Simulation summary

Compound	System	Theory	V–N distance [Å]	V(center)–Cl(ligand) distance [Å]	Chlorine–vanadium–chlorine angle [deg]	Cl–V–N valence angle [deg]
gaseous V(NtBu)Cl3	name: (tert-butylimido)trichlorovanadium	ωB97X-D3(BJ)	1.568	2.153	113	106